Calculated properties

Q: What does r2SCAN+rVV10 give for BaAg₂SiSe₃S in P1?
A: The frequency of the highest phonon mode is 517 cm^-1, the highest zone-centre LO frequency is 517 cm^-1, the average phonon wavenumber is 156 cm^-1, the first-moment Debye temperature is 300 K, the largest gap in the vibrational density of states (VDOS) is 125 cm^-1 and the ZPVE is 29.0 meV atom⁻¹.

Task: estimate the r2SCAN result for Sr₂ZnScO₅ in Cmc2₁ (remark: may be too low, without LO-TO splitting).
Answer: frequency of the highest phonon mode 543 cm^-1

Q: What does r2SCAN give for PdGeS in Pca2₁?
A: The frequency of the highest phonon mode is 361 cm^-1, the highest zone-centre LO frequency is 354 cm^-1, the average phonon wavenumber is 214 cm^-1, the first-moment Debye temperature is 410 K, the largest gap in the vibrational density of states (VDOS) is 28 cm^-1 and the ZPVE is 39.7 meV atom⁻¹.

Task: estimate the r2SCAN result for nickel disilicide (NiSi₂) in Fm3̄m.
Answer: frequency of the highest phonon mode 423 cm^-1, average phonon wavenumber 283 cm^-1, first-moment Debye temperature 544 K, largest gap in the vibrational density of states (VDOS) 0 cm^-1, ZPVE 52.7 meV atom⁻¹ and cV(298 K) 0.553 J/(g K)

Q: What does r2SCAN+rVV10 give for CuAu-I-type GaSb₀.₅As₀.₅?
A: The frequency of the highest phonon mode is 260 cm^-1, the highest zone-centre LO frequency is 260 cm^-1, the average phonon wavenumber is 163 cm^-1, the first-moment Debye temperature is 313 K, the largest gap in the vibrational density of states (VDOS) is 0 cm^-1 and the ZPVE is 30.3 meV atom⁻¹.

Task: estimate the r2SCAN result for CuMgVO₄ in Cmcm.
Answer: frequency of the highest phonon mode 903 cm^-1, highest zone-centre LO frequency 903 cm^-1, average phonon wavenumber 365 cm^-1, first-moment Debye temperature 699 K, largest gap in the vibrational density of states (VDOS) 170 cm^-1 and ZPVE 67.8 meV atom⁻¹

Task: estimate the r2SCAN+U+rVV10 result for CoBr₂·2H₂O in C2/m.
Answer: frequency of the highest phonon mode 3657 cm^-1, highest zone-centre LO frequency 3657 cm^-1, average phonon wavenumber 839 cm^-1, first-moment Debye temperature 1610 K, largest gap in the vibrational density of states (VDOS) 1872 cm^-1 and ZPVE 156.1 meV atom⁻¹

Q: What does r2SCAN give for Ga2GeO4 in Ama2?
A: The frequency of the highest phonon mode is 916 cm^-1, the highest zone-centre LO frequency is 916 cm^-1, the average phonon wavenumber is 356 cm^-1, the first-moment Debye temperature is 683 K, the largest gap in the vibrational density of states (VDOS) is 144 cm^-1 and the ZPVE is 66.2 meV atom⁻¹.

Q: What does r2SCAN give for sodium tetrahydroxozincate (Na₂Zn(OH)₄) in P2₁/c?
A: The frequency of the highest phonon mode is 3755 cm^-1, the highest zone-centre LO frequency is 3755 cm^-1, the average phonon wavenumber is 787 cm^-1, the first-moment Debye temperature is 1510 K, the largest gap in the vibrational density of states (VDOS) is 2343 cm^-1 and the ZPVE is 146.4 meV atom⁻¹.

Q: What does r2SCAN+rVV10 give for CrW₂Se₂S₄ in R3m (remark: may be too low, without LO-TO splitting)?
A: The frequency of the highest phonon mode is 436 cm^-1.

Q: What does r2SCAN give for Al(SO4)F in C2/c?
A: The frequency of the highest phonon mode is 1305 cm^-1, the highest zone-centre LO frequency is 1305 cm^-1, the average phonon wavenumber is 534 cm^-1, the first-moment Debye temperature is 1025 K, the largest gap in the vibrational density of states (VDOS) is 356 cm^-1 and the ZPVE is 99.4 meV atom⁻¹.

Q: What does r2SCAN+rVV10 give for Cs₂SnAs₂ in Ibam?
A: The frequency of the highest phonon mode is 234 cm^-1.